DFT results

low-density non-crystalline InGaZnO4 (mass density 5.53 g/cm³), O atom (bonded to 1 In, 1 Ga and 1 Zn; 3.86 Å from the defect) at an O vacancy (charge +2; the missing O was bonded to 1 In, 1 Ga and 1 Zn; nearest metals Zn at 2.4 Å, In at 2.5 Å, Ga at 2.7 Å, Zn at 3.0 Å and In at 3.2 Å) by r²SCAN (remark: not checked against measurements; a learned potential made the glass; without the cell's charged background, about 0.2 eV higher per unit of positive charge; with the core hole its sign may differ) -> initial-state contribution to the O 1s binding energy shift from the average over O atoms in the defect-free film -0.22 eV, O 1s BE shift (initial state only, same atom, defective minus pristine) -0.21 eV
SiO2(101) (α-cristobalite, single SiOH: 4.9 nm⁻²), Cl atom (bonded to Nb; Cl-Nb 2.36 Å; one of 4 alike) of intact adsorbed NbCl5, θ = 0.61 nm⁻² by r²SCAN ΔSCF on r²SCAN+rVV10 geometries (remark: not checked against measurements) -> ΔBE(Cl 2p3/2) vs. Cl bonded to Nb at 2.27 Å in NbCl5(g) -1.44 eV, initial-state part of the Cl 2p3/2 shift (relative to Cl bonded to Nb in gaseous NbCl5, 2.27 Å from its heavy neighbour) -0.77 eV, final-state (screening) part of the Cl 2p3/2 shift (relative to Cl bonded to Nb in gaseous NbCl5, 2.27 Å from its heavy neighbour) -0.67 eV
clean Mo(110) surface, reaction MoOF4 → MoOF3* + F* at a full inhibitor layer of (dimethylamino)trimethylsilane (bound by SiMe3(NMe2) → SiC5H14N* + ½ H2; 2.0 per nm²), less one molecule per cell,, 1.54 nm² periodic slab model by r²SCAN+rVV10 (remark: not checked against measurements) -> reaction energy to the adsorbed products, relative to the separated reactants -4.68 eV
HfO2 in the amorphous state, reaction Hf-O + CH3OH → Hf-OCH3 + H-O of one molecule with one Hf-O bond, attack at the Hf of one HfO8 unit, 2.2 Å bond taken as typical, leaving O shared by 3 Hf at 103° and 144° to this bond by rev-vdW-DF2 on r²SCAN+rVV10 geometries (remark: the same calculation in r2SCAN+rVV10 missed its lab check on reaction energies; a learned potential made the glass; other bonds change too; the search is unsure in glasses with a metal; the attacked bond doesn't fully break) -> Δ_rE relative to the infinitely separated molecule and glass, negative if exoergic 3.48 eV
the reaction Ru(EtCp)(dmpd)* → Ru(cyclo[C(CHCH3)CHCHCHCH])(dmpd)* + H* on Ru(0001) precovered with 5.0 H per nm², 1.59 nm² cell, dmpd: 2,4-dimethylpentadienyl by harmonic transition-state theory on rev-vdW-DF2 (remark: this method missed its lab check on clean surfaces' barriers; the search may have missed a lower arrangement of the layer; any barrier to entering the layer is left out; may be too fast, as any rise to the separated fragments isn't counted) -> log10 of the reactive uptake coefficient at 300 °C, excluding site blocking by the layer 0.0
H-terminated Si(111) (one H per surface Si atom), etch step (*Si)GeCl3 → *SiCl + GeCl2(g) (GeCl2 leaving), lateral cell size: 1.15 nm² by r²SCAN+rVV10 -> zero-point correction to the activation barrier -0.03 eV, zero-point correction to the reaction energy (to the separated products) -0.04 eV
fluorinated β-phase Ga2O3(010) with 11.6 F per square nanometre, reaction Ga* + 3 F* + NMe3(g) → Ga vacancy + GaF3(NMe3)(g) at a top Ga atom (originally bonded to 3 F and 2 O), in-plane supercell area: 1.37 nm2 by ωB97M-V//r²SCAN+rVV10 (remark: not checked against measurements; the surface is metastable, as it has a lower form) -> energy of the overall reaction per atom removed 2.94 eV